Computed values

Crystal  Symmetry  Theory  Result
Ag2Pd2RhO6  C2/m  DFT-r2SCAN  unscreened plasma frequency 1.37 eV; Fermi-surface rms average of v_F 1.40 ×10⁵ m/s; electrical resistivity times electron MFP 43.9 ×10⁻¹⁶ Ω m²; smallest intraband plasma frequency 0.93 eV; maximum Drude plasma frequency 1.84 eV; product of resistivity and electron mean free path along the most favourable axis 26.8 ×10⁻¹⁶ Ω m²
Ag2CuTeS4  #82  DFT-r2SCAN  unscreened plasma frequency 1.71 eV; Fermi-surface rms average of v_F 2.14 ×10⁵ m/s; electrical resistivity times electron MFP 38.5 ×10⁻¹⁶ Ω m²; smallest intraband plasma frequency 1.36 eV; maximum Drude plasma frequency 1.86 eV; product of resistivity and electron mean free path along the most favourable axis 31.3 ×10⁻¹⁶ Ω m²
Au5Ga2Ge2  #12  DFT-r2SCAN  unscreened plasma frequency 5.49 eV; Fermi-surface rms average of v_F 7.91 ×10⁵ m/s; electrical resistivity times electron MFP 13.9 ×10⁻¹⁶ Ω m²; smallest intraband plasma frequency 4.86 eV; maximum Drude plasma frequency 5.93 eV; product of resistivity and electron mean free path along the most favourable axis 12.5 ×10⁻¹⁶ Ω m²
Y2Ni3RuAs4  #115  DFT-r2SCAN  unscreened plasma frequency 3.09 eV; Fermi-surface rms average of v_F 5.04 ×10⁵ m/s; electrical resistivity times electron MFP 28.7 ×10⁻¹⁶ Ω m²; smallest intraband plasma frequency 2.79 eV; maximum Drude plasma frequency 3.23 eV; product of resistivity and electron mean free path along the most favourable axis 25.5 ×10⁻¹⁶ Ω m²
B1 yttrium antimonide  -  r2SCAN+rVV10  unscreened plasma frequency 2.24 eV; Fermi-surface rms average of v_F 7.21 ×10⁵ m/s; electrical resistivity times electron MFP 71.7 ×10⁻¹⁶ Ω m²
VNi6Ir  #38  DFT-r2SCAN  unscreened plasma frequency 3.21 eV; Fermi-surface rms average of v_F 2.24 ×10⁵ m/s; electrical resistivity times electron MFP 13.1 ×10⁻¹⁶ Ω m²; smallest intraband plasma frequency 3.09 eV; maximum Drude plasma frequency 3.30 eV; product of resistivity and electron mean free path along the most favourable axis 12.5 ×10⁻¹⁶ Ω m²
Sr2Pt3Al9  #15  DFT-r2SCAN  unscreened plasma frequency 3.01 eV; Fermi-surface rms average of v_F 6.07 ×10⁵ m/s; electrical resistivity times electron MFP 35.0 ×10⁻¹⁶ Ω m²; smallest intraband plasma frequency 1.93 eV; maximum Drude plasma frequency 3.44 eV; product of resistivity and electron mean free path along the most favourable axis 27.3 ×10⁻¹⁶ Ω m²
Ru3GaAl2  #65  DFT-r2SCAN  unscreened plasma frequency 6.91 eV; Fermi-surface rms average of v_F 5.45 ×10⁵ m/s; electrical resistivity times electron MFP 6.34 ×10⁻¹⁶ Ω m²; smallest intraband plasma frequency 6.56 eV; maximum Drude plasma frequency 7.08 eV; product of resistivity and electron mean free path along the most favourable axis 5.80 ×10⁻¹⁶ Ω m²
CrIr2Al8  #71  DFT-r2SCAN  unscreened plasma frequency 2.63 eV; Fermi-surface rms average of v_F 5.92 ×10⁵ m/s; electrical resistivity times electron MFP 44.2 ×10⁻¹⁶ Ω m²; smallest intraband plasma frequency 0.96 eV; maximum Drude plasma frequency 4.19 eV; product of resistivity and electron mean free path along the most favourable axis 18.1 ×10⁻¹⁶ Ω m²
Ti2PbC  P63/mmc  DFT-r2SCAN  unscreened plasma frequency 4.45 eV; Fermi-surface rms average of v_F 4.76 ×10⁵ m/s; electrical resistivity times electron MFP 12.8 ×10⁻¹⁶ Ω m²; smallest intraband plasma frequency 2.45 eV; maximum Drude plasma frequency 5.17 eV; product of resistivity and electron mean free path along the most favourable axis 9.54 ×10⁻¹⁶ Ω m²
PuCdPN  #166  DFT-r2SCAN  unscreened plasma frequency 0.66 eV; Fermi-surface rms average of v_F 1.31 ×10⁵ m/s; electrical resistivity times electron MFP 184 ×10⁻¹⁶ Ω m²; smallest intraband plasma frequency 0.12 eV; maximum Drude plasma frequency 0.81 eV; product of resistivity and electron mean free path along the most favourable axis 126 ×10⁻¹⁶ Ω m²
Y5In3  #193  DFT-r2SCAN  unscreened plasma frequency 1.63 eV; Fermi-surface rms average of v_F 1.53 ×10⁵ m/s; electrical resistivity times electron MFP 33.1 ×10⁻¹⁶ Ω m²; smallest intraband plasma frequency 1.62 eV; maximum Drude plasma frequency 1.65 eV; product of resistivity and electron mean free path along the most favourable axis 30.6 ×10⁻¹⁶ Ω m²